Simulation summary

formula  symmetry  case  functional  result
PtNiSi2  Pmn21  +3% uniaxial strain along [010]  DFT (PBEsol)  d_max from Ni to its first coordination shell 2.870 angstrom; average Poisson strain -1.041 %
Ag₃Cu₂NiSn₂  #25  -0.5% (010) biaxial strain  DFT (PBEsol)  d_max from Ni to its first coordination shell 2.907 angstrom; strain perpendicular to the (010) plane 0.565 %
Ni₃Al₄  #12  -1.6% uniaxial strain parallel to [100]  DFT (PBEsol)  d_max from Ni to its first coordination shell 2.493 angstrom; average Poisson strain 0.591 %
CoNiGe₂  #26  -  DFT (PBE)  d_max from Ni to its first coordination shell 2.895 angstrom
ZrNiSi₂  #31  -3% uniaxial strain parallel to [001]  DFT (PBE)  d_max from Ni to its first coordination shell 2.568 angstrom; average Poisson strain 0.822 %
MnCoPtNi₅  #47  -1% (001) biaxial strain  DFT (PBE)  d_max from Ni to its first coordination shell 2.622 angstrom; strain perpendicular to the (001) plane 0.748 %
TiNiSi4  Amm2  at 8 GPa  DFT (PBE)  d_max from Ni to its first coordination shell 2.672 angstrom; volume change -5.967 %
Pt₃NiSi₄  #36  -  DFT (PBEsol)  d_max from Ni to its first coordination shell 2.822 angstrom
LaNiGa₂  #65  +0.75% (001) biaxial strain  DFT (LDA)  d_max from Ni to its first coordination shell 2.493 angstrom; strain perpendicular to the (001) plane -0.650 %
FeCo2Ni4Au  Pmm2  -1% biaxial strain in the (100) plane  DFT (PBEsol)  d_max from Ni to its first coordination shell 2.616 angstrom; strain perpendicular to the (100) plane 1.177 %
Mn₂Ni₂N  #65  12 GPa  DFT (PBE)  d_max from Ni to its first coordination shell 1.899 angstrom; volume change -5.640 %
Co₃Ni₂Cu₃Al₈  #25  20 GPa  DFT (PBEsol)  d_max from Ni to its first coordination shell 2.842 angstrom; volume change -9.510 %
MnP-type NiGe  -  -3% (010) biaxial strain  DFT (PBE)  d_max from Ni to its first coordination shell 2.809 angstrom; strain perpendicular to the (010) plane 3.839 %